DFT results

compound & symmetry & method & result \\
\hline
Ru$_2$AlP & Cmcm & DFT (r2SCAN) & unscreened free-electron (Drude) plasma energy 3.72 eV; minimum unscreened plasma energy over polarizations 3.44 eV; lowest plasmon energy 22.83 eV; percentage of solar radiation absorbed by an opaque slab 51 %; T$_{lum}$ (film thickness 10 nm) 30 %; spectral width of the indefinite-permittivity range 0.00 eV \\
Cu$_2$AgZn$_3$ & P4/mmm & DFT (r2SCAN) & unscreened free-electron (Drude) plasma energy 9.16 eV; minimum unscreened plasma energy over polarizations 8.72 eV; lowest plasmon energy 12.21 eV; negative of the ratio of the real to the imaginary part of the permittivity at 633 nm 7.8; percentage of solar radiation absorbed by an opaque slab 18 %; T$_{lum}$ (film thickness 10 nm) 57 % \\
Sc2Zn2Ga & P4/mbm & DFT (r2SCAN) & unscreened free-electron (Drude) plasma energy 4.05 eV; minimum unscreened plasma energy over polarizations 3.95 eV; lowest plasmon energy 13.95 eV; negative of the ratio of the real to the imaginary part of the permittivity at 633 nm 0.17; percentage of solar radiation absorbed by an opaque slab 41 %; T$_{lum}$ (film thickness 10 nm) 26 % \\
La2Pt4Ga5 & Fmmm & DFT (r2SCAN) & unscreened free-electron (Drude) plasma energy 3.85 eV; minimum unscreened plasma energy over polarizations 2.77 eV; lowest plasmon energy 14.29 eV; percentage of solar radiation absorbed by an opaque slab 43 %; T$_{lum}$ (film thickness 10 nm) 28 %; spectral width of the indefinite-permittivity range 0.00 eV \\